rhombohedral Sb<sub>2</sub>Te<sub>3</sub>, Li at an interstitial site; DD-RSH-CAM (remark: a lower state may be missing; this method missed its lab check); highest stable charge: 1 e; lowest stable charge: 0.00 e
GaAlSb2 [P-4m2], vanadium (V, which isn't a vacancy) on Al's site, an ordered alloy; HSE (remark: this method missed its lab check); highest stable charge: 0.00 e; lowest stable charge: -1 e
Al<sub>7</sub>BN<sub>8</sub> [Cm, monoclinic], C at the N position, chemically ordered alloy, host site 2a with 1 B/3 Al coordination, d<sub>avg</sub> = 1.83 Å; HSE (remark: a further charge may be stable; not checked against measurements); highest stable charge: 5 e
ordered Mg<sub>0.25</sub>Zn<sub>0.75</sub>Se [P-43m, cubic], Pd at the Mg position, ordered alloy; DD-RSH-CAM; highest stable charge: 1 e; lowest stable charge: -1 e
tetragonal BaTiO<sub>3</sub> [P4mm, tetragonal], Bi at the Ti position; HSE (remark: the perfect host is probably unstable at 0 K; this method missed its lab check); highest stable charge: 1 e; lowest stable charge: -1 e
ordered AlSb<sub>0.75</sub>As<sub>0.25</sub> [P-43m, cubic], Ni at an interstitial site, ordered alloy; DD-RSH-CAM (remark: a lower state may be missing; a further charge may be stable; this method missed its lab check); highest stable charge: 2 e; lowest stable charge: 0.00 e
zinc-blende CdTe, As at the Te position; r²SCAN+rVV10 with HSE06 band edges (remark: a further charge may be stable; this method missed its lab check); highest stable charge: 0.00 e; lowest stable charge: -1 e
tetragonal MgF<sub>2</sub>, Au at the Mg position; r²SCAN with HSE06 band edges (remark: a further charge may be stable; the carriers may be the host's own; a charge may not be stable; this method missed its lab check); highest stable charge: 2 e
clausthalite (PbSe), C at the Pb position; r²SCAN+rVV10 with HSE06 band edges (remark: a further charge may be stable; this method missed its lab check); highest stable charge: 2 e
luzonite Ga<sub>0.75</sub>Al<sub>0.25</sub>As, Sn at the Al position, ordered alloy; HSE (remark: this method missed its lab check); highest stable charge: 1 e; lowest stable charge: 0.00 e
ordered In<sub>0.5</sub>Al<sub>0.5</sub>P [P-4m2, tetragonal], Fe at an interstitial site; HSE (remark: a lower state may be missing; this method missed its lab check); highest stable charge: 2 e; lowest stable charge: 0.00 e
C-type Dy<sub>2</sub>O<sub>3</sub>, Co at an interstitial site; HSE (remark: a lower state may be missing; a further charge may be stable; this method missed its lab check); highest stable charge: 3 e; lowest stable charge: -1 e
α-As2Te3 [C2/m], interstitial Pd; HSE (remark: a lower state may be missing; a further charge may be stable; a charge may not be stable; this method missed its lab check); highest stable charge: 2 e
ordered Mg<sub>0.5</sub>Zn<sub>0.5</sub>Se [P-4m2, tetragonal], Ag at the Mg position, ordered alloy; DD-RSH-CAM (remark: a charge may not be stable; a lower state may be missing; a further charge may be stable; this method missed its lab check); highest stable charge: 2 e
Aurivillius-phase SrBi<sub>2</sub>Ta<sub>2</sub>O<sub>9</sub> [Cmc2<sub>1</sub>, orthorhombic], Cu at the Bi position; r²SCAN with HSE06 band edges (remark: a further charge may be stable; this method missed its lab check); highest stable charge: 3 e; lowest stable charge: -2 e
ZrSiO<sub>4</sub> [I4<sub>1</sub>/amd, tetragonal], Cu at the Zr position; DD-RSH-CAM (remark: this method missed its lab check); highest stable charge: 1 e; lowest stable charge: -3 e
orthorhombic Sb<sub>2</sub>Se<sub>3</sub> [Pnma, orthorhombic], Mg at an interstitial site; HSE (remark: a further charge may be stable; a lower state may be missing; this method missed its lab check); highest stable charge: 2 e
Ga3AlP4 [P-43m], interstitial Cu, an ordered alloy; HSE (remark: a lower state may be missing; this method missed its lab check); highest stable charge: 1 e; lowest stable charge: 0.00 e
zinc-blende AlP, Re at the Al position; DD-RSH-CAM; highest stable charge: 2 e
ordered GeSe<sub>0.25</sub>S<sub>0.75</sub> [P-1, triclinic], K at the Ge position, ordered-alloy cell, site 2i, S coordination number 3, mean interatomic distance to these S atoms 2.44 Å; r²SCAN+rVV10 with HSE06 band edges (remark: this method missed its lab check); highest stable charge: 0.00 e; lowest stable charge: -1 e
rutile GeO2 [P42/mnm], P on O's site; DD-RSH-CAM (remark: a further charge may be stable; this method missed its lab check); highest stable charge: 7 e
InAl3As4 [P-43m], Fe on Al's site, an ordered alloy; r²SCAN with HSE06 band edges (remark: this method missed its lab check); highest stable charge: 0.00 e; lowest stable charge: -1 e
Al8SbAs7 [F-43m], Te on Sb's site, an ordered alloy; DD-RSH-CAM (remark: this method missed its lab check); highest stable charge: 1 e; lowest stable charge: 0.00 e
Mg3CdTe4 [P-43m], Li on Cd's site, an ordered alloy; HSE (remark: a lower state may be missing; a further charge may be stable; not checked against measurements); highest stable charge: 1 e; lowest stable charge: -1 e